| crystal | space group | functional | remark | result |
|---|---|---|---|---|
| RbCr(CO3)(OH)2 | No. 63 | r2SCAN+U | - | largest atomic moment 2.45 μB; magnetisation 0.00 T; lead of parallel spins over the best other order -6 meV per magnetic atom |
| Ce5AsTe2F8 | No. 160 | r2SCAN+U | the magnetic order is undecided | largest atomic moment 1.00 μB; magnetisation 0.04 T |